Simulation summary

* trigonal C₂Ge₃Si [P3m1], at 4 GPa: r2SCAN a-axis length 3.585 angstrom, c 8.634 angstrom, volumetric mass density 4.666 g/cm3, ⟨dNN⟩ 2.055 angstrom, smallest first-neighbour distance of silicon 2.281 angstrom, longest Si bond length in the first coordination shell 2.322 angstrom
* monoclinic LuO₇Si₂Y [C2], -0.8% uniaxial deformation along [001]: LDA theoretical electronic band gap 4.56 eV
* tetragonal O₄TaW [I4₁md]: PBEsol mean density of states in a window of roughly ±0.4 eV centred on EF 0.313 states/eV per atom
* wurtzite BeO [P63mc], +3.6% biaxial strain in the (0001) plane, other dimensions held: GW (G0W0 from PBE) theoretical electronic band gap 9.26 eV; vs measured: unstrained BeO (P63mc): band gap = 10.6 eV
* monoclinic C₅GeSi₄ [Cm], fixed SnSi₄C₅ cell: PBEsol theoretical electronic band gap 1.33 eV
* monoclinic ClH₂Li₂Sb [Pm]: vdW-DF theoretical minimum vertical band gap 0.794 eV
* monoclinic N₂NbTi [C2/m], -1.6% uniaxial deformation along [100]: PET-OMAD-S (machine-learned potential) strain energy 2.542 meV atom⁻¹, axial stress under uniaxial loading (tensile positive) -5.035 GPa
* LiInO2 [I41/amd], +1.2% biaxial strain in the (001) plane: HSE06@PBE theoretical minimum vertical band gap 3.994 eV
* tetragonal Fe₂Ni₃Pt₃ [P4mm], +2% uniaxial deformation along [001]: MACE-MPA-0 (machine-learned potential) strain energy 2.868 meV atom⁻¹, axial stress under uniaxial loading (tensile positive) 3.467 GPa
* tetragonal CdTe₂Zn [I4̄2d]: PBEsol total energy with respect to the P4̄m2 structure -8.42 meV atom⁻¹
* hexagonal HgMgSe₂ [P6₃mc]: PET-OMat-S (machine-learned potential) average volume per atom 28.8 A^3/atom
* monoclinic GeNi₆Ru₂Si₃ [Pm]: SevenNet-l3i5 (machine-learned potential) (remark: without LO-TO splitting) ω_max(Γ) 393 cm^-1
* orthorhombic HfO₄Sn [Cmmm], biaxial ε∥ = -1%, (001) plane: PET-OMat-S (machine-learned potential) strain energy 2.596 meV atom⁻¹, average of the two in-plane principal stresses (tension taken as positive) -3.295 GPa
* Al4C2Sn [R3m]: PET-MAD-S 1.6 (machine-learned potential) lowest zone-center optical phonon frequency (negative if imaginary) 17.09 cm^-1
* orthorhombic SSb₂ [Cmce], at 2 GPa: LAK theoretical electronic band gap 0.00 eV
* hexagonal MoReS₄ [P6̄m2], at 1 GPa: rev-vdW-DF2 mean density of states in a window of roughly ±0.2 eV centred on EF 0.590 states/eV per atom
* γ-copper(I) bromide [F4̄3m]: PET-OMat-S (machine-learned potential) Voigt–Reuss–Hill shear modulus 12.43 GPa, VRH Young's modulus 34.13 GPa, single-crystal elastic constant C11 53.81 GPa, single-crystal elastic constant C12 40.33 GPa, single-crystal elastic constant C44 18.70 GPa, Poisson's ratio (Voigt–Reuss–Hill average) 0.373; vs measured: C11 = 43.5 GPa, C12 = 34.9 GPa, C44 = 14.7 GPa
* tetragonal Cd₂F₆Pb [I4/mmm]: PBE theoretical electronic band gap 2.56 eV
* Pt8In2Te [P4/mmm], -1.5% biaxial strain in the (001) plane: PBEsol average volume per atom 16.7 A^3/atom
* CaCuP [P63/mmc], +1.5% biaxial strain in the (0001) plane, other dimensions held: r2SCAN strain energy 5.513 meV atom⁻¹, average of the two in-plane principal stresses (tension taken as positive) 3.389 GPa
* monoclinic Cl₄CuIn [P2/m]: PBE+D3(BJ) electron band mass 0.56 m_0
* tetragonal ScNbO₄ (scandium niobate) [P4̄m2]: PBEsol lowest zone-center optical phonon frequency (negative if imaginary) -142.4 cm^-1
* monoclinic Cd₂SeTe₃Zn₂ [C2]: PBEsol (remark: without LO-TO splitting) ω_max(Γ) 201 cm^-1
* tetragonal MoO₆W [P4mm], biaxial ε∥ = -1%, (001) plane: LDA (remark: doubtful: the gap is so narrow that the bands may be crossed or inverted) theoretical minimum vertical band gap 0.019 eV
* orthorhombic Ga₂InN₃ [Cmc2₁], -1.5% uniaxial deformation along [100]: HSE06@PBE theoretical minimum vertical band gap 1.930 eV
* orthorhombic Ge₃Si₅ [Cmm2], -1.6% uniaxial deformation along [010]: Tersoff (force field) average volume per atom 20.8 A^3/atom
* GaAl6As7 [R3m]: PBE+D3(BJ) hole conductivity effective mass (directional harmonic mean) 0.215 m_0
* Ba2ZrTiO6 [P4mm], -1.5% biaxial strain in the (001) plane: PET-MAD-S 1.6 (machine-learned potential) average volume per atom 13.7 A^3/atom
* ZrTi2N3 [I4/mmm], +1% biaxial strain in the (001) plane: PET-MAD-S 1.6 (machine-learned potential) average volume per atom 10.7 A^3/atom
* tetragonal MoSi₈Ta₂V [P4/mmm]: LDA theoretical electronic band gap 0.00 eV
* CO2 [P42/mnm]: PBEsol theoretical electronic band gap 0.63 eV
* ZrPdS4 [P2/m], -1.2% biaxial strain in the (100) plane: rVV10 lowest zone-center optical phonon frequency (negative if imaginary) -86.21 cm^-1